crystal & space group & system & theory & remark & mean bond length at the W site for 3-fold coordination [Å] \\
\hline
ordered Mo$_{0.5}$W$_{0.5}$O$_{3}$ & P3 & SL with (m, n) = (1, 1) & HSE & doubtful: two programs disagree under PBEsol & 1.779 \\